Computed values

| Compound | Space group | Case | Functional | Result |
|---|---|---|---|---|
| Cs6TeSO8F2 | F-43m | - | HSE | cell volume per atom 25.3 A^3/atom |
| Ca4SnGeSe6 | C2/m | - | GGA-PBEsol | cell volume per atom 25.1 A^3/atom |
| Ca4N2Se | Cmcm | at 20 GPa | HSE | longest N–neighbour distance in the first coordination sphere 2.451 Å; relative volume change -18.06 % |
| Cu4InGaAl2S8 | Amm2 | - | M06-HF | calculated direct band gap 7.840 eV; median of the optical transition energies 13.44 eV |
| RuFeCoGa | F-43m | - | r²SCAN+rVV10 | cell volume per atom 12.4 A^3/atom |
| In3AlSbP2As | Ima2 | (001)-plane biaxial strain: +1% | HSE | calculated band-gap energy 0.72 eV |
| MnNiZn4Cd2 | P4/mmm | - | GGA-PBEsol | total magnetic moment per atom 0.39 μB per atom |
| Co3Ni | R-3m | - | r²SCAN | DOS within ~0.2 eV of EF 0.855 states/eV per atom; average Fermi velocity 3.607 10⁵ m/s; DOS spin polarization near EF -70.55 %; max. atomic spin moment ms 1.857 Bohr magnetons |